First-principles data

formula, system, functional, remark, result
adlayer of SiH on the Si termination of C54-structured TiSi2(111), 1.36 nm² cell, RPBE//rev-vdW-DF2, not checked against measurements, "integral formation energy per adsorbate at 0.7 nm⁻², SiH4(g)/H2(g) references 0.19 eV"
atomic carbon adsorbed as a layer on Mo(111), 1.2 nm² cell, RPBE//rev-vdW-DF2, -, "integral formation energy per adsorbate at 0.8 nm⁻², CH4(g)/H2(g) references 1.49 eV"
NH2-covered Si-terminated (10-11) surface of hexagonal MoSi2, 1.07 nm² cell, optB88-vdW//rev-vdW-DF2, not checked against measurements; the surface itself rearranges, "integral formation energy per adsorbate at 7.5 nm⁻², NH3(g)/H2(g) references -0.86 eV; integral formation energy per adsorbate at 9.4 nm⁻², NH3(g)/H2(g) references -0.79 eV; integral formation energy per adsorbate at 11.2 nm⁻², NH3(g)/H2(g) references -0.74 eV; integral formation energy per adsorbate at 12.2 nm⁻², NH3(g)/H2(g) references -0.69 eV; integral formation energy per adsorbate at 13.1 nm⁻², NH3(g)/H2(g) references -0.58 eV"
Ru(10-15) surface with adsorbed single Ru atoms, 1.35 nm² cell, RPBE//rev-vdW-DF2, not checked against measurements; lies above a mixture of thinner and denser layers in rev-vdW-DF2, "adlayer formation energy per adsorbate at 3.0/nm², with bulk Ru as the reference state 0.05 eV; adlayer formation energy per adsorbate at 11.8/nm², with bulk Ru as the reference state 0.04 eV; adlayer formation energy per adsorbate at 14.8/nm², with bulk Ru as the reference state 0.06 eV"
C5H4Et adsorbed on Rh(111), 1.01 nm² cell, RPBE//rev-vdW-DF2, not checked against measurements, "integral formation energy per adsorbate at 1.0 nm⁻², CH4(g)/H2(g) references 7.28 eV; integral formation energy per adsorbate at 2.0 nm⁻², CH4(g)/H2(g) references 7.38 eV; integral formation energy per adsorbate at 3.0 nm⁻², CH4(g)/H2(g) references 7.93 eV"
adlayer of NiCp on Ni/Si-terminated NiSi(111), 1.54 nm² cell, optB88-vdW//rev-vdW-DF2, "not checked against measurements; at best metastable in rev-vdW-DF2; a forced packing, past saturation; lies above a mixture of thinner and denser layers in rev-vdW-DF2", "ΔE_f per adsorbate at 4.5 nm^-2 vs. Ni(s), CH4(g), H2(g), mean 5.11 eV"